Simulation summary

Within PBEsol, beryllium silver tin oxide (BeAg2SnO4) (I-4) is found to have an energy of formation of -1.19 eV per atom.